First-principles data

r2SCAN gives interstitial rhenium in V2N [P-31m, no. 162] a partial charge on rhenium from Bader analysis of -1.49 e, a μ(Re) of 0 μ_B, a relaxation volume of 19.5 Å³ and a minimum Re-V distance of 2.15 Å. r2SCAN gives vacancy-mediated migration of rhenium in MoSi2 [I4/mmm, no. 139] (Mo-site substitutional–vacancy pair, vacancy also on the Mo site) (remark: a structure wasn't relaxed in its final electronic state) a net atomic charge of Re from Bader analysis, lowest-energy state of -0.71 e, a m_Re, lowest-energy state of 0 μ_B, a relaxation volume in the lowest-energy state of -4.7 Å³, a shortest Re-Si distance in the lowest-energy state of 2.59 Å and a shortest Re-Mo distance in the lowest-energy state of 3.18 Å. r2SCAN predicts that an extra Re atom in amorphous Ti47N33O20 (relaxed from the largest voids, mean over sites) (remark: a learned potential made the glass) has a Bader effective charge of Re at its stable site, positive for electron loss of -0.31 e, a volume enclosed by the zero-flux surfaces around Re at its equilibrium site of 20.7 Å³, a magnetic moment of Re at its equilibrium site of 0 μ_B and a minimum interatomic distance to Re at its resting site of 2.04 Å. r2SCAN gives Re_Zr substitutional defect in amorphous Zr41Si11N48 (site average) (remark: a learned potential made the glass) a Bader partial charge of rhenium of 1.16 e, a Bader atomic volume of Re of 15.6 Å³, a Re magmom of 0 μ_B and a shortest Re–X distance (X = any atom) of 1.98 Å.